DFT results

Co at a Σ = 7 (0001) twist boundary in hcp Ru, one Ru atom replaced by solute per 1.33 nm² of GB, 3.2 Å from the boundary plane by r2SCAN meta-GGA (remark: this method missed its lab check) => segregation energy from a substitutional site in bulk Ru (negative if bound) -0.01 eV